First-principles data

1. OH-terminated α-cristobalite SiO2(101) with 4.9 single Si-OH groups per nm², band of the bend of CH bonded to two C and Ru (mixed with the C-C stretch of CH bonded to two C and Ru; wag of CH2 bonded to two C; the highest in wavenumber of 8 such; 2 modes per cell) at the reacting site after the step Ru(chd)(CO)3 → Ru(chd)(CO)2* + CO (chd = 1,3-cyclohexadiene), 1.6 nm² per periodic cell: r2SCAN+rVV10 (remark: such values missed their lab check in r2SCAN+rVV10; the product may have lower forms) lowest harmonic frequency in the band 1411 cm⁻¹, upper end of the band's harmonic frequency range 1440 cm⁻¹